First-principles data

crystal & symmetry & case & functional & result \\
\hline
CoBe4Al & P-6m2 & spin-orbit: if heavy & r²SCAN & phonon-limited resistivity at 300 K along the best direction in r2SCAN, with any correction for spin-orbit coupling 16.71 μΩ cm; ratio of the highest to the lowest resistivity by direction in r2SCAN, with any correction for spin-orbit coupling 1.17; phonon-limited resistivity at 77 K by Ziman's formula in r2SCAN, with any correction for spin-orbit coupling 0.93 μΩ cm; rise of the phonon-limited resistivity with temperature at 300 K 0.517 % per K; Drude lifetime of the electrons at 300 K in r2SCAN, with any correction for spin-orbit coupling 71.0 fs; plasma energy in r2SCAN, with any correction for spin-orbit coupling 1.98 eV \\
A15 Mo3Ge & Pm-3n & (321) surface & r²SCAN & surface energy 2.7 J/m² \\
Y$_4$CuGa$_{12}$ & Im$\bar{3}$m & - & r²SCAN & volume 19 Å³ per atom \\
InHf6N4 & R-3m & (01-18) surface & PBEsol & work function 3.4 eV \\